compound & symmetry & functional & crystal density [g/cc] & energy above the convex hull of competing phases [meV/atom] & cohesive energy E$_c$ [eV/atom] & measured \\
\hline
TaBO4 & I41/amd & r2SCAN & 8.00 & -68 & 7.18 & density = 7.86 g/cm³ (behierite) \\